Calculated properties

Ru5Pt2 (space group Immm), (010) face, 3.8 Å slab; DFT-PBEsol; vacuum work function: 5.22 eV
Mg15Mn (space group P-6m2), neutral V_{Mg} (site 2 of 5), supercell size: 48 atoms; DFT-r2SCAN; density of electronic states g(E) within roughly 0.4 eV on either side of the Fermi level: 0.376 states/eV per atom; degree of spin polarisation around E_F: -14.30 %; total magnetic moment per cell: 12.12 μB; highest spin moment of any atom: 4.096 μB
Sc6Sn2N (space group Fm-3m); MACE-MPA-0 (machine-learned potential); lowest optical phonon frequency at Γ (imaginary shown as negative): 103.7 cm⁻¹
Mo2RuTe4 (space group P-1); DFT-r2SCAN (remark: doubtful: the gap is so narrow that the bands may be inverted); harmonic mean of the directional hole effective masses: 0.314 m_e
AlSb (space group Cm), (010) face, 9.6 Å slab; DFT-PBEsol; surface formation energy: 0.39 J m-2
Ta3V3RhNi (space group R3); DFT-PBEsol; ΔH_f: -0.21 eV atom⁻¹
LiLa2TaO6 (space group R-3); mBEEF (remark: doubtful); average electron effective mass: 2.41 m_e
MgZn3Ge2O8 (space group R-3m); vdW-DF-C09; ΔH_f: -1.90 eV atom⁻¹